r2SCAN gives ordered In0.5Ga0.5Sb0.5As0.5 (space group R3m) an E_form of -0.22 eV per atom.
PBE predicts that ordered Ge1.5Si1.5N4 (space group Pm) ((100) in-plane biaxial strain of +2.4%, no out-of-plane cell relaxation) has an electron effective mass m* of 0.33 m₀.